Simulation summary

With r²SCAN, we obtain for Ag2MgSiTe4 (I-42m) a density of 5.17 g/cm³, an energy above competing phases of 17 meV/atom and a cohesive energy of 2.98 eV/atom.
With r²SCAN, we obtain for the (001) face of K-Au-Pb compound K3Au5Pb (Imma) a work function of 3.10 eV.
With a search for surface states (r2SCAN), we obtain for MgAl2SiN4 (Pc) (face: (0 1 0)) a theoretical part of the gap that surface states fill of 1.78 eV, a theoretical reach of filled surface states into the gap of 0.56 eV and a theoretical reach of empty surface states into the gap of 1.21 eV.
Calculations on strontium yttrium silver sulfide (Sr2YAg5S6) (C2/m) with TASK yield a theoretical band gap of 2.38 eV.
With r²SCAN, we obtain for Sc2Fe2C3 (C2/m) a magnetic moment of 0.00 μB/atom.
Calculations on ZnNiSi2O6 (C2/c) with HSE yield a theoretical band gap of 5.28 eV.
With r²SCAN, we obtain for stannite-type copper zinc tin sulfide a shear modulus of 32 GPa and a Young's modulus of 84 GPa.
With r2SCANh, we obtain for yttrium zinc scandium nitride (Y8ZnSc18N27) (P3m1) a volume of 12.3 Å³/atom.
Calculations on Rb on Sr's site in tetragonal SrHfO3 (I4/mcm) with the study of a defect (r2SCAN, against HSE06's band edges, with one trapped carrier's self-interaction removed) yield a defect's formation energy in mid-gap, under the growth that favours it of -0.75 eV.
Calculations on the Cs-Pd-Hg compound Cs2Pd2Hg (R-3m) with r2SCAN+rVV10 yield a density of 5.50 g/cm³, an energy above competing phases of -34 meV/atom, a cohesive energy of 2.43 eV/atom and a states at Fermi level of 0.35 per eV per atom.
Calculations on the (10-10) face of MoP (molybdenum phosphide) (P-6m2) with r²SCAN yield a surface energy of 2.29 J/m2.
Calculations on lanthanum oxide (La4O) (Pm-3m) with r2SCAN+rVV10 (remark: with most of the surface rearranged) yield an elongation of the equilibrium shape of 1, a flatness of the equilibrium shape of 1, a share of the equilibrium shape on its main form of face of 45 %, a mean surface energy of the equilibrium shape of 0.885 J/m², a formation energy of a 5 nm particle of -1.041 eV per atom and a sphericity of the equilibrium shape of 0.95.
Calculations on the C14 YOs2 (10-10) surface with r2SCAN+rVV10 yield a work function of 3.24 eV.
Calculations on the (111) face of Pt-Zn-Al compound Pt5ZnAl2 (Cmmm) (slab: large) with r²SCAN yield an adsorption energy of F by r2SCAN of -1.417 eV.
Calculations on rubidium silver sulfide (RbAgS3) (C2/c) with r²SCAN yield a magnetic moment of 0.00 μB/atom.
With DFT-LDA, we obtain for magnesium mercury selenide (Mg3Hg2Se5) (I-4m2) (compare: mixture) a volume in LDA of 26.30 Å³ per atom and a formation energy in LDA of -0.808 eV per atom.
Calculations on Sr2MgAg2 (C2/c) with r²SCAN yield a mean linear thermal expansion at 300 K in the full quasi-harmonic approximation by r2SCAN of 22.5 10⁻⁶/K and a share of the positive part of the expansion at 300 K that modes with a negative Grüneisen parameter cancel, by r2SCAN of 0.00 %.
Calculations on the La-Ag-Pb compound LaAgPb (P63mc) with r²SCAN yield a density of 9.10 g/cm³, an energy above competing phases of -61 meV/atom, a cohesive energy of 3.82 eV/atom and a states at Fermi level of 0.07 per eV per atom.
With r2SCAN+rVV10, we obtain for KHg(OCN)3 (P21/c) a bulk modulus of 21 GPa.
With r²SCAN, we obtain for BiMg4Al3Cr4S16 (P2/m) a largest atomic moment of 2.77 μB, a magnetisation of 0.00 T and a lead of parallel spins over the best other order of -6 meV per magnetic atom.
With r²SCAN, we obtain for the CaAl2As2O7 (01-12) surface (R32) a surface energy of 0.96 J/m2.
With r²SCAN, we obtain for sodium silver arsenide (Na2AgAs2) (C2/m) a formation energy of -0.38 eV/atom.
With r²SCAN, we obtain for an interstitial He atom (He_i) in Ti6CO2 (P-31m) a binding energy of one added He atom of -2.57 eV, a volume that one added He atom takes up of 3.1 Å³ and a change of the cell's net moment with one He atom added of 0.00 μB.
Calculations on rock-salt BaO (Fm-3m) with r2SCAN+rVV10 yield a shear modulus of 38 GPa and a Young's modulus of 99 GPa. Experiment gives it a shear modulus of 35.37 GPa (rock salt, 298 K, adiabatic, Hill average of single-crystal constants, ultrasonic pulse).